HSE06 run on LaCe3O4 [Pm-3m] finished: calculated band-gap energy = 0.0 eV
HSE06 run on C20H40CuN6O8 [P-1] finished: calculated band-gap energy = 4.0 eV
HSE06 run on LiMgAlF6 [P321] finished: calculated band-gap energy = 10.4 eV
r2SCAN run on YAg6Si2 [P4/mmm] finished: calculated band-gap energy = 0.0 eV
HSE06 run on CuMg30MnO32 [P4/mmm] finished: calculated band-gap energy = 2.2 eV
HSE06 run on Co2VS3 [P21/m] finished: calculated band-gap energy = 0.9 eV
HSE06 run on SrSi7P10 [P1] finished: calculated band-gap energy = 1.4 eV
r²SCAN+rVV10 run on Ga3ZrI7 [Cm] finished: calculated band-gap energy = 1.1 eV